Compound & System & Method & Remark & Result \\
\hline
amorphous SiO2 with 4.1 OH per nm² & reaction O-[C3H9Si]* + HfCpCl3 → O-Hf(C5H5)Cl2* + [C3H9Si]Cl (HfCpCl3 = trichloro(cyclopentadienyl)hafnium) at a full inhibitor layer of (dimethylamino)trimethylsilane (bound by SiMe3(NMe2) + H* → SiC3H9* + C2H7N; 2.8 per nm²), less one molecule per cell,, 1.45 nm² cell, gas at 10 Pa & transition-state theory on optB88-vdW//r2SCAN+rVV10 & not checked against measurements; one patch of a glass that a learned potential made; the slab has a lower form; with estimated vibrations & log10 of the net rate per site in s⁻¹, ignoring competing reactions (150 °C) -14.4; log10 of the net rate per site in s⁻¹, ignoring competing reactions (250 °C) -12.1; log10 of the net rate per site in s⁻¹, ignoring competing reactions (350 °C) -10.4 \\
clean Ru(0001) & reaction HfCl4 → HfCl3* + Cl* at a full inhibitor layer of aniline (bound by aniline → C6H6N* + ½ H2; 1.9 per nm²), less one molecule per cell,, 1.57 nm² periodic slab, gas held at 10 Pa & transition-state theory on r2SCAN+rVV10 & not checked against measurements; the product can fall back, so it assumes a further step that takes 1 s; with estimated vibrations & log10 of the net rate per site in s⁻¹, ignoring competing reactions (150 °C) -5.2; log10 of the net rate per site in s⁻¹, ignoring competing reactions (250 °C) -4.1; log10 of the net rate per site in s⁻¹, ignoring competing reactions (350 °C) -3.3 \\
a-HfO$_2$ with a surface OH coverage of 6.7 per nm² & reaction O-H* + HfCp2Cl2 → O-Hf(C5H5)Cl2* + CpH (HfCp2Cl2 = dichlorobis(cyclopentadienyl)hafnium) at a full inhibitor layer of aniline (bound by aniline + OH* → C6H6N* + H2O; 4.2 per nm²), 1.19 nm² periodic slab, gas held at 10 Pa & transition-state theory on HSE06-D3(BJ)//r2SCAN+rVV10 & not checked against measurements; from a constrained structure, not a true saddle; one patch of a glass that a learned potential made; the final products' energy is unknown; with estimated vibrations & log10 of the net rate per site in s⁻¹, ignoring competing reactions (150 °C) -63.6; log10 of the net rate per site in s⁻¹, ignoring competing reactions (250 °C) -51.9; log10 of the net rate per site in s⁻¹, ignoring competing reactions (350 °C) -43.9 \\
amorphous Si$_3$N$_4$ surface with 4.3 NH$_2$ nm⁻² and 4.3 NH nm⁻² & reaction [C3H6Cl2Si]H* + RuO4 → [C3H6Cl2Si]ORuO2(OH)* at a full inhibitor layer of trichloro(propyl)silane (bound by Si(nPr)Cl3 + H* → SiC3H7Cl2* + HCl; 2.6 per nm²), 1.16 nm² periodic slab, gas held at 10 Pa & transition-state theory on rev-vdW-DF2//r2SCAN+rVV10 & not checked against measurements; its edge-sharing tetrahedra may be unusually reactive; one patch of a glass that a learned potential made; the slab has a lower form; with estimated vibrations & log10 of the net rate per site in s⁻¹, ignoring competing reactions (150 °C) -8.2; log10 of the net rate per site in s⁻¹, ignoring competing reactions (250 °C) -6.7; log10 of the net rate per site in s⁻¹, ignoring competing reactions (350 °C) -7.2 \\
bare W(110) & reaction Mo(C6H6)2 → Mo(C6H6)* + C6H6* at a full inhibitor layer of acetylacetone (enol) (bound by Hacac → C5H7O2* + ½ H2; 2.7 per nm²), 1.48 nm² cell, gas at 10 Pa & transition-state theory on rev-vdW-DF2//r2SCAN+rVV10 & not checked against measurements; a structure isn't fully relaxed; from a constrained structure, not a true saddle; the final products' energy is unknown; the inhibitors move aside, over an unknown barrier; with estimated vibrations & log10 of the net rate per site in s⁻¹, ignoring competing reactions (150 °C) -65.3; log10 of the net rate per site in s⁻¹, ignoring competing reactions (250 °C) -53.1; log10 of the net rate per site in s⁻¹, ignoring competing reactions (350 °C) -44.8 \\
amorphous Al2O3 with 7.2 OH per nm² & reaction W(CO)6 → W(CO)5* + CO, 1.11 nm² cell, gas at 10 Pa & transition-state theory on r2SCAN+rVV10 & this method missed its lab check on sticking probabilities; includes a surface proton's move; one patch of a glass that a learned potential made; other bonds change too; the slab has a lower form & log10 of the net rate per site in s⁻¹, ignoring competing reactions (150 °C) -7.8; log10 of the net rate per site in s⁻¹, ignoring competing reactions (250 °C) -6.4; log10 of the net rate per site in s⁻¹, ignoring competing reactions (350 °C) -5.5; log10 of the net rate per site in s⁻¹, ignoring competing reactions (450 °C) -4.8 \\